First-principles data

WOS in R3m
functional: r2SCAN+D4
volume per atom: 14.4 Å^3/atom

Nb₃Ta₄Te₁₄(20-1) surface in C2/m, #12
functional: r2SCAN+rVV10
surface formation energy: 0.23 J/m^2

CaNi₄Y in F-43m, #216, compare: mixture
functional: RPBE against the same mixture relaxed again
RPBE formation energy with respect to the mixture of competing phases: 28 meV atom⁻¹

Co₉Ge in P2₁/m, #11
functional: r2SCAN meta-GGA
maximum atomic magnetic moment μ_max: 1.93 Bohr magnetons
saturation magnetisation μ_0M_s: 1.63 T
abs((N_↑ − N_↓)/(N_↑ + N_↓)) at EF: 63 %
magnetic energy difference ΔE = E_other − EFM (lowest-energy other order): 14 meV per magnetic atom

CoNi12Ga2Sb in P4/mmm
functional: r2SCAN meta-GGA
calculated bandgap energy: 0.00 eV

Cu₂MoO₄ in Cmc2₁, #36
functional: r2SCAN+U
volume per atom: 13.1 Å^3/atom

Pt3Ga2Te2 in R-3m, (10-17) surface
functional: GGA-PBEsol
remark: perhaps lowered by a distortion
surface formation energy: 0.50 J/m^2

Br₆Na₂Pa in Pnnm, #58
functional: r2SCAN+rVV10
mass per unit volume: 4.35 g/cm^3
energy relative to competing phases: 5 meV atom⁻¹
energy of cohesion: 3.74 eV atom⁻¹

O₈VYZr₂ in I-4, #82
functional: r2SCAN meta-GGA
E_form: -3.44 eV atom⁻¹

Al₂CuN₄P(213) surface in I-42m, #121
functional: r2SCAN+rVV10
remark: may be polar
surface formation energy: 2.75 J/m^2

HLiSiSr₂ in P6₃/mmc, #194
functional: HSEsol
volume per atom: 22.6 Å^3/atom

OsSc₂(101) surface in Pnma, #62
functional: r2SCAN meta-GGA
E_vac − EF: 3.55 eV

As₂O₈Sr₃ in R-3m, #166
functional: r2SCAN meta-GGA
mass per unit volume: 4.96 g/cm^3
energy relative to competing phases: -162 meV atom⁻¹
energy of cohesion: 5.12 eV atom⁻¹

AlLa₃S₇Ti in P6₃, #173
functional: r2SCAN meta-GGA
shear modulus: 30 GPa
elastic modulus (E): 77 GPa

BiNaSe₂ in R-3m, #166
functional: G₀W₀@r2SCAN (with r2SCAN's spin-orbit coupling added)
calculated minimum direct band gap (G0W0+SOC): 1.40 eV
calculated ΔEg (direct minus fundamental, SOC-corrected G0W0): 0.11 eV

Zn20Ge2Si18AsN39 in P1
functional: r2SCAN meta-GGA
electronic part of the relative permittivity at the r²SCAN level: 5.15

M'-O₄TaTm
functional: r2SCAN meta-GGA
shear modulus: 77.7 GPa
elastic modulus (E): 200 GPa

Cu₃Sn in P4/nmm, #129
functional: r2SCAN meta-GGA
energy relative to competing phases: 114 meV atom⁻¹
D(EF): 0.38 per eV per atom

Al4Ge3O12 in P21212
functional: derived from a search for surface states (r2SCAN)
remark: may differ on a face or cut of like energy
surface band gap as a percentage of the bulk gap at the semi-local level: 95 %

Ni₃O₈Zn₂ in C2/m, #12, Co_{Ni}
functional: the study of a defect in HSE06 (with r2SCAN's lattice and size correction)
HSE06 donor charge transition level below the conduction band minimum: 2.12 eV
HSE06 defect acceptor level above the VBM: 1.31 eV
deepest defect transition level measured from the nearer of the VBM and CBM (HSE06): 1.08 eV

Hf₂LiN₃ in Immm, #71
functional: r2SCAN meta-GGA
mass per unit volume: 9.93 g/cm^3
energy relative to competing phases: -103 meV atom⁻¹
energy of cohesion: 6.56 eV atom⁻¹

AgBeGaTe3 in Cc
functional: r2SCAN+rVV10
shear modulus: 23 GPa
elastic modulus (E): 61 GPa

Ge₂La₆S₁₄Sn in P3, #143
functional: r2SCAN meta-GGA
mass per unit volume: 4.59 g/cm^3
energy relative to competing phases: 20 meV atom⁻¹
energy of cohesion: 5.11 eV atom⁻¹

Cu₂HfNi in Pmmn, #59
functional: r2SCAN meta-GGA
ρ(300 K): 23.7 μΩ-cm

CdZn2F6 in P42/mnm
functional: r2SCAN meta-GGA
calculated bandgap energy: 3.86 eV

HfI₁₈Mg₃Sn₄ in P3, #143
functional: HSE06 hybrid DFT
calculated fundamental gap including spin–orbit effects: 2.41 eV
mass per unit volume: 4.42 g/cm^3
energy relative to competing phases: 14 meV atom⁻¹

NaO₈Ti₅ in C2/m, #12
functional: r2SCAN meta-GGA
volume per atom: 11.2 Å^3/atom

CaCdW2O8 in I-4
functional: HSE06 hybrid DFT
calculated bandgap energy: 4.69 eV

In₁₆MnPbSb₃₂Sn₈Zn₆ in P-42m, #111
functional: r2SCAN+rVV10
mass per unit volume: 5.68 g/cm^3
energy relative to competing phases: 32 meV atom⁻¹
energy of cohesion: 2.86 eV atom⁻¹
D(EF): 0.08 per eV per atom

AuLiSi in F-43m, #216
functional: r2SCAN meta-GGA
net magnetic moment μ: 0.00 μB/atom

C₅Ta₄Zr₂(100) surface in C2/m, #12, sites: 2
functional: RPA, on RPBE's structures
CO adsorption energy E_ads calculated within the random-phase approximation (RPA): -3.99 eV

Hf₅MnSb₃ in P6₃/mcm, #193, Oᵢ
functional: r2SCAN meta-GGA
binding energy of an extra oxygen atom to the host lattice: 4.07 eV
partial atomic volume of a single added O atom: 10.1 Å^3
net cell magnetic moment change ΔM for one added O atom: 0.79 Bohr magnetons